GaBPAs [R3m, rhombohedral], ε_biax = +2.4% in the (0001) plane by DFT (PBEsol) → elastic strain energy 12.88 meV per atom, average in-plane stress (σxx + σyy)/2 (tensile > 0) 5.152 GPa
HfTi3Si2C6 [P3m1, trigonal], uniaxial strain ∥ [11-20]: +2.4% by MACE-MPA-0 (machine-learned potential) → elastic strain energy 3.054 meV per atom, uniaxial stress (tension positive) 3.230 GPa
Hf3TiC2S2 [P-3m1, trigonal], ε_biax = -1.2% in the (0001) plane by DFT (r2SCAN) (remark: doubtful) → elastic strain energy 5.080 meV per atom
In5C3N [P63mc, hexagonal], ε_biax = +0.75% in the (10-10) plane by DFT (r2SCAN) → elastic strain energy 0.913 meV per atom, average in-plane stress (σxx + σyy)/2 (tensile > 0) 1.324 GPa
In3PAsSb [Pm], +2% biaxial strain in the (001) plane, other dimensions held by DFT (r2SCAN) → elastic strain energy 9.248 meV per atom, average in-plane stress (σxx + σyy)/2 (tensile > 0) 2.408 GPa
sodium zinc antimonide (NaZnSb) [P4/nmm, tetragonal], ε_biax = +1.5% in the (001) plane by MACE-MPA-0 (machine-learned potential) → elastic strain energy 1.897 meV per atom, average in-plane stress (σxx + σyy)/2 (tensile > 0) 0.787 GPa
Hf2Ge [I4/mcm], -1.5% uniaxial strain along [110] by r2SCAN+D3(BJ)+SOC → elastic strain energy 3.120 meV per atom, uniaxial stress (tension positive) -3.580 GPa
Mo15Sn2Se19 [R-3c], -2% biaxial strain in the (0001) plane by CAM-B3LYP → elastic strain energy 3.717 meV per atom, average in-plane stress (σxx + σyy)/2 (tensile > 0) -1.300 GPa
Ti2I5Br [Amm2, orthorhombic], ε_biax = +3% in the (001) plane by r2SCAN+D3(BJ) → elastic strain energy 7.485 meV per atom, average in-plane stress (σxx + σyy)/2 (tensile > 0) 1.177 GPa
Ga4AlAs2Sb3 [Imm2], +2% biaxial strain in the (100) plane by PET-OMAD-S (machine-learned potential) → elastic strain energy 7.083 meV per atom, average in-plane stress (σxx + σyy)/2 (tensile > 0) 2.163 GPa
Cd5Se4Te [R3m, rhombohedral], (11-20) in-plane biaxial strain of +1%, no out-of-plane cell relaxation by DFT (r2SCAN) → elastic strain energy 1.595 meV per atom, average in-plane stress (σxx + σyy)/2 (tensile > 0) 1.068 GPa
AgBC4PN3 [R3m, rhombohedral], uniaxial strain ∥ [11-20]: -1.2% by DFT (r2SCAN) → elastic strain energy 0.119 meV per atom, uniaxial stress (tension positive) -0.110 GPa
MgTaCo4Ga2 [P4/mmm, tetragonal], uniaxial strain ∥ [110]: +1.5% by SevenNet-0 (machine-learned potential) → elastic strain energy 0.535 meV per atom, uniaxial stress (tension positive) 0.858 GPa
ZrSnS2Se2 [Cm, monoclinic], ε_biax = +1.5% in the (010) plane by PET-MAD-S 1.6 (machine-learned potential) → elastic strain energy 2.914 meV per atom, average in-plane stress (σxx + σyy)/2 (tensile > 0) 1.204 GPa
orthorhombic perovskite strontium zirconate [Pnma, orthorhombic], ε_biax = +1% in the (100) plane by DFT (r2SCAN) → elastic strain energy 2.581 meV per atom, average in-plane stress (σxx + σyy)/2 (tensile > 0) 2.931 GPa
Co3Pd5 [P4/mmm, tetragonal], ε_biax = -1.5% in the (001) plane by PET-OMat-S (machine-learned potential) → elastic strain energy 4.241 meV per atom, average in-plane stress (σxx + σyy)/2 (tensile > 0) -3.373 GPa
Zr4PtCu [I422, tetragonal], ε_biax = +2% in the (100) plane by MACE-MPA-0 (machine-learned potential) → elastic strain energy 5.288 meV per atom, average in-plane stress (σxx + σyy)/2 (tensile > 0) 2.045 GPa
C4H8N10O8 [P-1, triclinic], (001) in-plane biaxial strain of +3%, no out-of-plane cell relaxation by rVV10 → elastic strain energy 2.513 meV per atom, average in-plane stress (σxx + σyy)/2 (tensile > 0) 1.249 GPa
Sn3Se4 [C2/m], -2% biaxial strain in the (001) plane by MACE-MPA-0 (machine-learned potential) → elastic strain energy 3.749 meV per atom, average in-plane stress (σxx + σyy)/2 (tensile > 0) -1.011 GPa
Sn2PtS3Se3 [P3m1, trigonal], ε_biax = +1.6% in the (0001) plane by MACE-MPA-0+D3(BJ) (machine-learned potential) → elastic strain energy 5.429 meV per atom, average in-plane stress (σxx + σyy)/2 (tensile > 0) 2.332 GPa
nitrogen (N) [P-1, triclinic], uniaxial strain ∥ [010]: +1.5% by MACE-MPA-0+D3(BJ) (machine-learned potential) → elastic strain energy -0.476 meV per atom, uniaxial stress (tension positive) 0.034 GPa
AlIn2GaP3Sb [Pm, monoclinic], (001) in-plane biaxial strain of +1.6%, no out-of-plane cell relaxation by DFT (PBEsol) → elastic strain energy 6.071 meV per atom, average in-plane stress (σxx + σyy)/2 (tensile > 0) 2.421 GPa
WNiP [P-62m, hexagonal], uniaxial strain ∥ [0001]: -1.2% by MACE-MPA-0 (machine-learned potential) → elastic strain energy 0.750 meV per atom, uniaxial stress (tension positive) -1.567 GPa
CuInSn2O6 [R3, rhombohedral], uniaxial strain ∥ [11-20]: +1% by vdW-DF-cx → elastic strain energy 0.689 meV per atom, uniaxial stress (tension positive) 1.695 GPa
Fe3Ni7 [C2/m, monoclinic], (001) in-plane biaxial strain of +4.5%, no out-of-plane cell relaxation by MEAM (force field) → elastic strain energy 52.06 meV per atom, average in-plane stress (σxx + σyy)/2 (tensile > 0) 14.62 GPa
Pb2CSn [Ama2], +1.5% biaxial strain in the (001) plane by PET-OMAD-S (machine-learned potential) → elastic strain energy 3.118 meV per atom, average in-plane stress (σxx + σyy)/2 (tensile > 0) 1.215 GPa
rhombohedral perovskite lanthanum aluminate, under +2.4% shear between [1-100] and [11-20] by CHGNet 0.3.0 (machine-learned potential) → elastic strain energy 1.472 meV per atom, shear stress component 1.913 GPa
PdAu3Sn6 [P3m1, trigonal], ε_biax = -2.4% in the (0001) plane by DFT (r2SCAN) → elastic strain energy 10.04 meV per atom, average in-plane stress (σxx + σyy)/2 (tensile > 0) -2.750 GPa
Tl6WO12 [R-3, rhombohedral], under +4.5% shear between [11-20] and [0001] by PET-OMat-S (machine-learned potential) → elastic strain energy 3.654 meV per atom, shear stress component 1.813 GPa
9R-barium metasilicate, ε_biax = +0.75% in the (0001) plane by CHGNet 0.3.0 (machine-learned potential) → elastic strain energy 1.182 meV per atom, average in-plane stress (σxx + σyy)/2 (tensile > 0) 1.976 GPa
VPd4Au3 [Fmmm, orthorhombic], ε_biax = -2% in the (001) plane by DFT (PBEsol) (remark: doubtful) → elastic strain energy 7.560 meV per atom
MgZnO2 [C2/m, monoclinic], ε_biax = +3% in the (001) plane by PET-MAD-S 1.6 (machine-learned potential) → elastic strain energy 17.63 meV per atom, average in-plane stress (σxx + σyy)/2 (tensile > 0) 9.414 GPa